DFT results

r2SCAN+rVV10 run on NaGaTe2 (I-42d) finished: density = 4.39 g/cm³, cohesive energy = 2.98 eV/atom
r2SCAN run on Rb2PdF6 (Fm-3m) finished: density = 4.17 g/cm³, energy above competing phases = -67 meV/atom, cohesive energy = 3.55 eV/atom
r2SCAN run on MgCuGe (P4/nmm) finished: density = 5.45 g/cm³, energy above competing phases = 4 meV/atom, cohesive energy = 3.36 eV/atom, states at Fermi level = 0.28 per eV per atom
PBEsol run on potassium metagermanate (Cmc2_1) finished: density = 3.06 g/cm³; vs measured: K2GeO3 (phase not stated): density = 3.4 g/cm³ (294.65 K)
r2SCAN+rVV10 run on CaGeP2S6 (P2_1) finished: density = 2.78 g/cm³, cohesive energy = 3.95 eV/atom
r2SCAN+rVV10 run on KTlCl4 (I41/a) finished: density = 3.62 g/cm³, energy above competing phases = -4 meV/atom, cohesive energy = 2.84 eV/atom
r2SCAN run on Ba2Ag3Ge5 (P-4m2) finished: density = 6.90 g/cm³, energy above competing phases = 51 meV/atom, cohesive energy = 3.54 eV/atom, states at Fermi level = 0.33 per eV per atom
r2SCAN run on LaCo4B4 (P42/n) finished: density = 7.23 g/cm³, energy above competing phases = 15 meV/atom, cohesive energy = 5.65 eV/atom, states at Fermi level = 0.22 per eV per atom
r2SCAN run on Pb3Nb6Si4O26 (P31m) finished: density = 5.25 g/cm³, energy above competing phases = 12 meV/atom, cohesive energy = 6.30 eV/atom
r2SCAN run on CuHg (Pm-3m) finished: density = 13.57 g/cm³, cohesive energy = 1.99 eV/atom, states at Fermi level = 0.252 per eV per atom
r2SCAN run on HgNbO3 (P2_1/c) finished: density = 7.42 g/cm³, energy above competing phases = 62 meV/atom, cohesive energy = 5.18 eV/atom
r2SCAN+rVV10 run on AcMgSnH (P4/nmm) finished: density = 6.78 g/cm³, cohesive energy = 3.60 eV/atom, states at Fermi level = 0.031 per eV per atom
r2SCAN run on potassium hexatitanate (C2/m) finished: density = 3.30 g/cm³, energy above competing phases = 36 meV/atom, cohesive energy = 6.34 eV/atom
r2SCAN+rVV10 run on AgScSe2 (P6_3mc) finished: density = 5.49 g/cm³, cohesive energy = 4.44 eV/atom; vs measured: AgScSe2 (orthorhombic, AgErSe2 type, P212121): density = 5.33 g/cm³ (X-ray density)
r2SCAN run on BaHg3Te (P4/nmm) finished: density = 7.78 g/cm³, energy above competing phases = 94 meV/atom, cohesive energy = 1.89 eV/atom, states at Fermi level = 0.03 per eV per atom
r2SCAN+rVV10 run on Sr2NF (R-3m) finished: density = 4.67 g/cm³, energy above competing phases = -67 meV/atom, cohesive energy = 4.52 eV/atom